First-principles data

Within r2SCAN on r2SCAN+rVV10 geometries, a surface Ru atom (bonded to 9 Ru, and to S of the adsorbate; level with the adsorbate-free surface's top heavy atom; one of 2 alike) beside intact adsorbed SF4 on adsorbate-free Ru(0001) (0.99 nm⁻² coverage) (remark: at best metastable, as a reacted form is lower) is found to have a Bader charge of Ru (ground state) of 0.03 e and a Bader charge of Ru (with the core hole, counting its charge) of -0.27 e.

A surface Ru atom (bonded to 6 Al and 4 Ru, and to O of the adsorbate; level with the adsorbate-free surface's top heavy atom) beside reacted NO (split into N (on Al and Ru) and O (on Al and Ru)) on bare RuAl(110) surface (1.00 nm⁻² coverage) was studied in r2SCAN on r2SCAN+rVV10 geometries (remark: other products may be lower), where its Bader charge of Ru (ground state) equals -1.44 e and its Bader charge of Ru (with the core hole, counting its charge) equals -1.33 e.